Simulation summary

We ran RPBE//rev-vdW-DF2 on the reaction Ru(tmm)(CO)3* + O* → Ru(CO)3* + CH2C(CH2)CH2O* on Ru(0001) (tmm: trimethylenemethane) (remark: DFT didn't follow the whole path) and found that its activation barrier with respect to the separately adsorbed reactants is 2.05 eV. We ran optB88-vdW//rev-vdW-DF2 on CH3CO* + O* -> CH2CO* + OH* on Ir (111) (remark: the same calculation in rev-vdW-DF2 missed its lab check; the barrier may be too low, as DFT didn't follow the whole path) and found that its activation barrier with respect to the separately adsorbed reactants is 1.28 eV.